* SnZnS2 [P-6m2]: GLLB-SC calculated smallest direct gap 1.431 eV
* sodium metaphosphate [R-3c], (0001) in-plane biaxial strain of +1.5%: SevenNet-0 (machine-learned potential) energy relative to the unstrained cell 1.244 meV/atom, mean in-plane stress, positive in tension 0.873 GPa
* CoCrS2Br2, sheet: DFT (LDA) magnetic moment 0.48 μB per atom
* cobalt aluminide [P213], uniaxial strain ∥ [001]: -1%: SevenNet-l3i5 (machine-learned potential) volume 12.3 Å³ per atom